Simulation summary

Mg3Mn(BF4)8 in C2/m / r2SCAN+rVV10 / bulk modulus: 26 GPa
hexagonal ordered W$_{0.5}$Mo$_{0.5}$SeS in P-6m2 / r2SCAN+rVV10 / bulk modulus: 55 GPa
tetragonal ordered ZrGe$_{0.75}$Si$_{1.25}$ in I-4m2 / DFT-r2SCAN / bulk modulus: 126 GPa
Bi2CdZnO4BrCl in Pm / r2SCAN+rVV10 / bulk modulus: 51 GPa
KSc(CO3)2 in R-3c, #167 / DFT-r2SCAN / bulk modulus: 52 GPa
Hf2GeSiO8 in I-4 / DFT-r2SCAN / bulk modulus: 247 GPa
orthorhombic SnCdAs$_{2}$ in Pbam / r2SCAN+rVV10 / bulk modulus: 26 GPa
Fe3Ir5 in Cmmm / DFT-r2SCAN / bulk modulus: 276 GPa